Computed values

Co2CuSn4 in C2/m, No. 12
functional: HSE06
density of states within about 0.2 eV of the Fermi level: 0.479 states/eV per atom

IrCu11 in P-62m, No. 189
functional: vdW-DF3-opt1
density of states within about 0.4 eV of the Fermi level: 0.428 states/eV per atom

C6Cl2N2S4 in P21/c, No. 14
functional: rVV10
lowest optical phonon at the zone centre (negative if imaginary): 27.69 cm⁻¹

MgCdZn2Se4 in I-42m, No. 121
functional: HSE06
formation energy: -1.0 eV per atom

Ag3ZrF7 in R3m, No. 160
functional: r2SCAN
onset of strong absorption (10 per μm): 3.343 eV
reflectance at 589 nm: 9.213 %
refractive index at 589 nm: 1.870
extinction coefficient at 589 nm: 0.045
refractive index at 193 nm: 1.792
extinction coefficient at 193 nm: 0.397

YHfNi2 in P4/mmm, No. 123
functional: SOGGA
volume: 17 Å³ per atom

ordered In4.5Ga0.5Pb in P4/mmm, No. 123
functional: PBEsol
remark: without LO-TO splitting
highest zone-center phonon: 112 cm⁻¹

YTi2N3 in I4/mmm, No. 139
functional: r2SCAN
remark: doubtful: the average over energy may be far from the value at the Fermi level itself, and can even change the other way
density of states within about 0.2 eV of the Fermi level: 0.402 states/eV per atom

AuAlTi2O6 in P4/mmm, No. 123
functional: MACE-MPA-0 (machine-learned potential)
lowest optical phonon at the zone centre (negative if imaginary): -337.3 cm⁻¹

TiCr6Ge6 in P6/mmm, No. 191
functional: PBEsol
density of states within about 0.4 eV of the Fermi level: 0.909 states/eV per atom

Gd3Pb7 in Cmmm, No. 65
functional: HSE06
magnetic moment: 2.2 μB per atom

Zn3STe2 in Imm2, No. 44
functional: PET-OMat-S (machine-learned potential)
shear modulus (Hill average): 24.74 GPa
Young's modulus (Hill average): 63.32 GPa
Poisson's ratio (Hill average): 0.280
longitudinal speed of sound in a polycrystal: 3.976 km/s
transverse speed of sound in a polycrystal: 2.198 km/s
elastic Debye temperature: 245.7 K

Hf2NbB4 in Immm
functional: r2SCAN
remark: doubtful: two programs disagree under PBEsol
extinction coefficient at 589 nm: 3.110

Y4GeSe3 in P2/c, No. 13
functional: r2SCAN
density: 5.640 g/cm³
mean distance to the nearest neighbour: 2.843 Å
lattice constant a: 7.115 Å
lattice constant b: 8.219 Å
lattice constant c: 7.105 Å
β of the conventional cell: 109.5 °

Mn3NbIn8 in P3m1, No. 156, pressure: 10 GPa
functional: PBEsol
density of states within about 0.4 eV of the Fermi level: 0.479 states/eV per atom
spin polarisation near the Fermi level: -12.56 %
largest spin moment on one atom: 3.604 μB

Mn3N2 in I4/mmm, No. 139, biaxially strained by -1% in the (001) plane
functional: OFR2
remark: not the ground state
magnetic moment: 1.4 μB per atom

CrRh4NiAl2 in P4/mmm, No. 123
functional: BEEF-vdW
volume: 14 Å³ per atom

Pt2Te3 in R-3m
functional: r2SCAN
theoretical band gap: 0.0 eV

MoWCoNi2Si4 in C2, No. 5, 0% unlike-species pairs, C2 ordering
functional: PBEsol
theoretical band gap: 0.0 eV

Y2TaNb3Ge4 in C222, No. 21
functional: PET-OMat-S (machine-learned potential)
volume: 20 Å³ per atom

Mg2CrTaN4 in P2/m, No. 10, ε_[100] = -1.5%, uniaxial
functional: r2SCAN
volume: 10 Å³ per atom

In4NP2As in Pm, No. 6
functional: PBEsol
bulk modulus: 72 GPa

urea phase I (CH4N2O), pressure: 2 GPa
functional: LDA
electron effective mass: 0.78 electron masses

C8O4Te2 in Pnnm, No. 58, biaxially strained by +2% in the (001) plane
functional: r2SCAN+D3(BJ)
volume: 17 Å³ per atom